Calculated properties

3R-silver indium oxide
functional: PBEsol, with HSE06's band energies
weighted electron mobility μ(m*_DOS/me)^(3/2): 72 cm²/Vs
electron mobility μe in the [001] direction: 470 cm²/Vs

4H-SiC (space group P63mc)
functional: PBEsol, with HSE06's band energies
weighted electron mobility μ(m*_DOS/me)^(3/2): 820 cm²/Vs
electron mobility μe in the [001] direction: 1400 cm²/Vs

BeP2 (beryllium diphosphide) (space group P21/c), carriers: electrons
functional: PBEsol, with HSE06's band energies
weighted electron mobility μ(m*_DOS/me)^(3/2): 520 cm²/Vs
electron transport relaxation time τe: 120 fs
abs(S) at ne = 10¹⁸ cm⁻³ (same model): 440 μV/K
m*_DOS (electrons, HSE06 bands): 1.15 m_e

BiTbO3 (space group R3c)
functional: PBEsol, with HSE06's band energies
weighted electron mobility μ(m*_DOS/me)^(3/2): 42 cm²/Vs
electron mobility μe in the [001] direction: 25 cm²/Vs

delafossite CuLaO2
functional: PBEsol, with HSE06's band energies
weighted electron mobility μ(m*_DOS/me)^(3/2): 61 cm²/Vs
electron mobility along [001] (tetragonal) or [0001] (trigonal or hexagonal): 21 cm²/Vs

Cd2P2Se6 (space group R-3)
functional: PBEsol, with HSE06's band energies
weighted electron mobility μ(m*_DOS/me)^(3/2): 33 cm²/Vs
electron mobility along [001] (tetragonal) or [0001] (trigonal or hexagonal): 120 cm²/Vs